Task: estimate the r2SCAN+D3(BJ) result for C₁₆H₂₄Cl₄CuN₂ [C2, No. 5].
Answer: net spin moment 0.02 Bohr magnetons per atom

Task: estimate the PET-OMAD-S (machine-learned potential) result for CaPbTe₂ [P4/mmm, No. 123].
Answer: C44 11.93 GPa, Hill-averaged Poisson ratio 0.274, polycrystalline longitudinal sound velocity 3.298 km/s, transverse acoustic velocity vT in polycrystalline form 1.841 km/s and Debye temperature from elastic wave velocities 191.2 K

Task: estimate the HSE result for Hg₈Ge [I4/mmm, No. 139].
Answer: E_f 0.13 eV per atom

Q: What does PET-OMat-S (machine-learned potential) give for V₂Mn₂FeAl [Cmcm, No. 63]?
A: The mean atomic volume is 12.5 A^3/atom.